Computed values

[hybrid DFT (HSE06)] NaLiSc2S4 (No. 156), -4.5% (0001) biaxial strain, out-of-plane dimension fixed: calculated lowest direct band-gap energy E_dir = 3.257 eV, hole eff. mass (directional harmonic avg.) = 0.468 mₑ, E_strained − E_unstrained = 44.07 meV atom⁻¹, average in-plane stress (σxx + σyy)/2 (tensile > 0) = -8.835 GPa
[hybrid DFT (HSE06)] Y3Rh2Au (No. 123) (remark: doubtful): density of electronic states g(E) within roughly 0.2 eV on either side of the Fermi level = 0.484 states/eV per atom
[DFT (PBEsol)] Zn2SbFe3O8 (No. 166): elastic stiffness constant C13 = 115.8 GPa, elastic stiffness constant C33 = 325.7 GPa, elastic stiffness constant C44 = 54.28 GPa, maximum local spin moment = 3.640 Bohr magnetons, Poisson's ratio (Voigt–Reuss–Hill average) = 0.346, aggregate compressional wave velocity VP = 6.363 km/s
[DFT (PBEsol)] Au2CuSb (No. 123), at the lattice parameters of Au2CuBi: calculated bandgap energy = 0.00 eV